wurtzite GaN (space group P63mc), Cd on Ga's site next to Zn on Ga's site, charge 0, spin 1, about C1 symmetry, nucleus: Ga with 4 N at 1.93 to 1.95 Å, 1.93 Å from the atom with the most spin, mean of 2 alike; HSE06 (remark: the isotropic part lacks core polarization); ⁶⁹Ga principal hyperfine coupling constant (smallest in magnitude): -43.0 MHz; ⁶⁹Ga A-tensor eigenvalue of intermediate magnitude: -44.4 MHz; ⁶⁹Ga principal hyperfine coupling constant (largest in magnitude): -46.1 MHz
rutile germanium dioxide (space group P4₂/mnm), Ga_{Ge} center, charge 0, spin 1/2, about Cs symmetry, nucleus: Ga with 6 O at 1.88 to 2.06 Å, part of the defect, 2.06 Å from the atom with the most spin; HSE06 (remark: the isotropic part lacks core polarization); ⁶⁹Ga principal hyperfine coupling constant (smallest in magnitude): -32.2 MHz; ⁶⁹Ga A-tensor eigenvalue of intermediate magnitude: -33.1 MHz; ⁶⁹Ga principal hyperfine coupling constant (largest in magnitude): -34.2 MHz
TiSi2 (space group Cmcm), B migration by the interstitial mechanism, on the way B takes a site of Si and pushes that atom out, in the fastest direction, along [001]; PBEsol + harmonic transition-state theory on rescaled r2SCAN geometries and vibrations (remark: not checked against measurements; one hop wasn't confirmed by a DFT saddle, so a barrier may be higher; most of the impurity would be trapped at vacancies, so a measured diffusivity would be lower; reaching this path from the most stable site may cost more); log₁₀ D (D in m²/s) at 100 °C: -23.7; log₁₀ D (D in m²/s) at 400 °C: -15.8; log₁₀ D (D in m²/s) at 800 °C: -12.1; apparent activation energy of the diffusion coefficient at 400 °C: 1.31 eV; log10 of the diffusion pre-exponential factor D_0 (m²/s) at 400 °C: -6.0
amorphous oxide of In and Ga in the atomic ratio 1:1, O atom (bonded to 3 In; 2.88 Å from the defect) at an O vacancy holding two H (charge 0; as two H on metals; the missing O was bonded to 3 In and 1 Ga; nearest metals In at 1.9 Å, In at 2.1 Å, Ga at 2.4 Å, In at 2.5 Å and In at 3.9 Å); r2SCAN (remark: such values missed their lab check; a learned potential made the glass); oxygen-17 quadrupolar coupling C_Q: 4.82 MHz; η_Q: 0.39
amorphous Na2Si2O5, reaction Si-O + HF → Si-F + H-O of one molecule with one Si-O bond, at one 1.61 Å bond picked as typical, with the attacked Si bonded to 4 O, and the leaving O to 2 Si at an angle of 162° to the bond; PBE0-D3(BJ) on r2SCAN+rVV10 geometries (remark: barely checked against measurements; a learned potential made the glass; other bonds change too; probably about 0.2 eV too low, to judge by coupled cluster on molecules; the search is unsure in glasses with a metal; includes the molecule's move from another atom, where it may react more easily; leaves out any barrier to the bond's final parting; a higher saddle may lie on the way); reaction barrier measured from the molecule's most stable state beside the bond: 0.99 eV
self-trapped holes (a peroxide at charge +2) in amorphous Ga-Zn oxide (Ga:Zn = 1:2), avg. of sites at the VB top; HSE06 (remark: a learned potential made the glass; not checked against measurements, and a related check on crystals missed); transition level (2+/0) below E_c: 2.16 eV; transition level (2+/0) above E_v: 0.57 eV
α-cristobalite SiO2(101) with 4.9 single silanols per nm², band of the bend of CH bonded to two C and Mg (the 4th highest in wavenumber of 4 such; 3 modes per cell) at the reacting site after the step O-SiMe3* + MgCp2 → O-Mg(C5H5)* + Si(C5H5)Me3 (earlier: SiMe3(NMe2) binds at O-H and loses NMe2 as HNMe2), 1.6 nm² cell; rev-vdW-DF2 (remark: not checked against measurements; the product may have lower forms); infrared intensity per cell for polarization perpendicular to the surface: 190 km/mol
amorphous In-Ga oxide (In:Ga = 3:1), O atom (bonded to 2 In and 1 Ga at 1.82 to 2.12 Å), defect-free, quenched sample 6; LAK on r2SCAN geometries (remark: such values missed their lab check; a learned potential made the glass); oxygen-17 quadrupolar coupling C_Q: 2.47 MHz